The neutral strontium self-interstitial in Sr2Pt4NiGe3 (P-4m2) (simulation box of 30 atoms) was studied in vdW-DF, where its density of states within about 0.4 eV of the Fermi level equals 0.498 states/eV per atom.
Bi substituting for Co in delafossite PdCoO2 (R-3m) (14.3% Bi) was studied in DFT (PBEsol), where its density of states within about 0.4 eV of the Fermi level equals 0.424 states/eV per atom.
Within DFT (r2SCAN), platinum on the iridium site in IrNi2 (I4/mmm) (doped with 5.88% platinum) is found to have a density of states within about 0.4 eV of the Fermi level of 1.588 states/eV per atom.
Within hybrid DFT (HSE06), a neutral tin vacancy defect in ZrPdSn (P63/mmc) (simulation box of 36 atoms) is found to have a density of states within about 0.4 eV of the Fermi level of 0.381 states/eV per atom.
Y3Mn2Ge7 (P2/m) was studied in HSE12, where its density of states within about 0.4 eV of the Fermi level equals 0.389 states/eV per atom.
Within DFT (PBEsol), a neutral C-on-Al antisite in Zr3W3Al2C4 (P-3m1) (48-atom cell) is found to have a density of states within about 0.4 eV of the Fermi level of 0.401 states/eV per atom.
A neutral oxygen interstitial defect in ordered Hf0.8Zr0.2Se1.2Te0.8 (P3m1) (simulation box of 45 atoms) was studied in DFT (PBEsol), where its density of states within about 0.4 eV of the Fermi level equals 0.236 states/eV per atom.
Within DFT (LDA), V13W3 (Amm2) is found to have a density of states within about 0.4 eV of the Fermi level of 1.417 states/eV per atom.
Within DFT (PBEsol), indium on the gold site in Hf2AuN (P63/mmc) (1 out of 8) is found to have a density of states within about 0.4 eV of the Fermi level of 0.424 states/eV per atom.
Cadmium on the zinc site (next to 2 Cu, 4 Ir and 6 Zn) in Ir2CuZn5 (I4/mmm) (1 out of 20) was studied in vdW-DF-C09, where its density of states within about 0.4 eV of the Fermi level equals 0.344 states/eV per atom.
Within SOGGA, ordered W0.75Mo0.25Ge0.5Si1.5 (C2/m) is found to have a density of states within about 0.4 eV of the Fermi level of 0.154 states/eV per atom.
Within HSE03, Zr substituting for Nb (15-fold site) in Nb6Zn7 (R-3m) (1 in 24) is found to have a density of states within about 0.4 eV of the Fermi level of 0.515 states/eV per atom.
Within MS1, RuNbO4 (P-421m) is found to have a density of states within about 0.4 eV of the Fermi level of 0.345 states/eV per atom.
A neutral selenium vacancy defect in Ta2InSe2S2 (Cm) (simulation box of 35 atoms) was studied in DFT (PBEsol), where its density of states within about 0.4 eV of the Fermi level equals 0.431 states/eV per atom.
Rb2LiCdF6 (Fm-3m) was studied in BEEF-vdW, where its density of states within about 0.4 eV of the Fermi level equals 0.649 states/eV per atom.
Within vdW-DF2, TiV3Mo4Pd4 (I4mm) is found to have a density of states within about 0.4 eV of the Fermi level of 0.896 states/eV per atom.
Within hybrid DFT (HSE06), the neutral zinc self-interstitial in Sr3Pt7Zn2 (C2/m) (simulation box of 48 atoms) is found to have a density of states within about 0.4 eV of the Fermi level of 0.298 states/eV per atom.
Indium on the magnesium site in Mg2Fe3P (R-3m) (doped with 6.25% indium) was studied in DFT (PBEsol) (remark: not the ground state), where its density of states within about 0.4 eV of the Fermi level equals 0.759 states/eV per atom, its spin polarisation near the Fermi level equals -36.94 %, its net spin moment of the cell equals 37.18 μB and its largest spin moment on one atom equals 1.673 μB.
Iodine on the selenium site (3-fold site) in Rh4InSe8 (F-43m) (doped with 3.12% iodine) was studied in HSE03, where its density of states within about 0.4 eV of the Fermi level equals 0.463 states/eV per atom.
SnSi4C (Cm) was studied in MS2, where its density of states within about 0.4 eV of the Fermi level equals 0.104 states/eV per atom.
NiAu4Sn10 (R-3m) was studied in SOGGA, where its density of states within about 0.4 eV of the Fermi level equals 0.469 states/eV per atom.
Within MS1, D011 NiAl3 is found to have a density of states within about 0.4 eV of the Fermi level of 0.280 states/eV per atom.
Pd substituting for Cu (site 2 of 2) in Cu3Al (I4/mmm) (6.67% Pd) was studied in HSE03, where its density of states within about 0.4 eV of the Fermi level equals 0.254 states/eV per atom.
LaAuN (P4/nmm) was studied in DFT (PBEsol), where its density of states within about 0.4 eV of the Fermi level equals 0.334 states/eV per atom.